Computed values

At the r²SCAN level, intermetallic NbRuPtCu [Pmmm] shows a cell volume per atom of 14.4 A^3/atom. At the r²SCAN level, molybdenum iron silicide (Mo2Fe3Si) [P63/mmc] shows a magnetic moment on the molybdenum atom of 0.09 Bohr magnetons, a magnetic moment on the iron atom of 2.48 Bohr magnetons and a magnetic moment on the silicon atom of -0.07 Bohr magnetons. According to r²SCAN, Mg3Ga12Sn [P4/mmm] has a hyperbolic window width of 0.00 eV and an average interband ε₂ between 800 and 2500 nm of 107. According to r2SCAN+U, strontium nickel rhodium oxide (Sr2NiRhO6) [I4/m] has an ab-plane hole mass of 4.5 m_e and a hole mass parallel to the c-axis of 3.3 m_e. According to r2SCAN+rVV10, Ti3SbS8 [R-3m] has an interband imaginary permittivity ε″ at 0.5 eV of 0.23, an interband imaginary permittivity ε″ at 0.75 eV of 3.6, an interband imaginary permittivity ε″ at 1 eV of 11, an interband imaginary permittivity ε″ at 1.25 eV of 12, an interband imaginary permittivity ε″ at 1.5 eV of 12 and an interband imaginary permittivity ε″ at 2 eV of 8.7. At the r2SCAN+U level, barium plutonium oxide (Ba3Pu2O7) [C2/m] shows a mean Bader atomic volume of barium of 25.5 Å³, a mean Bader atomic volume of plutonium of 15.4 Å³ and a mean Bader atomic volume of oxygen of 15.7 Å³. At the r²SCAN level, AgSb(PO4)2 [P-3] shows a distance between the nearest phosphorus and oxygen atoms of 1.48 angstrom, a distance between the nearest antimony and oxygen atoms of 1.96 angstrom and a distance between the nearest silver and oxygen atoms of 2.81 angstrom. According to r²SCAN, yttrium magnesium scandium selenide (Y3MgSc3Se8) [R-3m] has a N(EF) of 0.29 per eV per atom.